| compound | space group | system | theory | result |
|---|---|---|---|---|
| (YxCa1−x)2Ru2O7 (x = 0.75) | #227 | chemically disordered alloy | r2SCAN meta-GGA | average sphere-integrated spin moment magnitude per Ru atom 1.23 μB |
| bismuth magnesium oxide (Bi2Mg4O9) | #165 | Li_Mg, 4d position, fractional coordinates 1/3, 2/3, 0.31 | r2SCAN with HSE06 band edges | zero-phonon energy for electron capture at a centre of charge 0 1.76 eV; Franck–Condon shift for electron capture at charge 0 0.86 eV; mean phonon energy ħω for electron capture at q = 0 52 meV; lower limit of the Huang-Rhys parameter for electron capture at q = 0 16.5; classical energy barrier to non-radiative electron capture by the defect in charge state 0 0.24 eV; luminescence band maximum for radiative capture of an electron by the defect with charge 0 0.90 eV |